According to DFT-r2SCAN, tetragonal Li2PbMnS4 [I-42m, tetragonal] has a formation energy of -0.88 eV/atom.
According to DFT-r2SCAN, orthorhombic CaPt(CN)2 [Amm2, orthorhombic] has a formation energy of -0.45 eV/atom.
At the r2SCAN+U level, trigonal FeAs2O6 [P-31m, trigonal] shows a formation energy of -1.50 eV/atom.
At the r2SCAN+rVV10 level, cubic Na6OTe2 [Fm-3m, cubic] shows a formation energy of -1.14 eV/atom.
At the r2SCAN+U level, orthorhombic lithium vanadyl phosphate (LiVO(PO4)) [Pnma, orthorhombic] shows a formation energy of -2.58 eV/atom.
According to DFT-PBE, Zr2FeOs3 [P63/mmc] has a formation energy of -0.37 eV/atom.
At the DFT-PBEsol level, cubic LiZrPtZn [F-43m, cubic] shows a formation energy of -0.61 eV/atom.
According to r2SCAN+U, tetragonal LuYCr2O8 [I-4m2, tetragonal] has a formation energy of -2.77 eV/atom.
According to HSEsol, monoclinic Ag2ZrS3 [C2/m, monoclinic] has a formation energy of -0.89 eV/atom.
At the HSE06+D3 level, hexagonal CsNbS2 [P63/mmc, hexagonal] shows a formation energy of -1.35 eV/atom.
According to DFT-r2SCAN, orthorhombic LiBi3O4Cl2 [Amm2, orthorhombic] has a formation energy of -1.54 eV/atom.
At the r2SCAN+U+rVV10 level, orthorhombic K2CuMnCl6 [Cmc21, orthorhombic] shows a formation energy of -1.62 eV/atom.
At the DFT-HSE06 level, monoclinic Ba8Mn13Pd3O40 [P2/m, monoclinic] shows a formation energy of -1.84 eV/atom.
At the DFT-r2SCAN level, trigonal Ga3Se2S [P3m1, trigonal] shows a formation energy of -0.71 eV/atom.
At the HSEsol level, rhombohedral Mg3TeSe2 [R3m, rhombohedral] shows a formation energy of -1.26 eV/atom.
According to DFT-r2SCAN, hexagonal UAlSi [P6/mmm, hexagonal] has a formation energy of -0.28 eV/atom.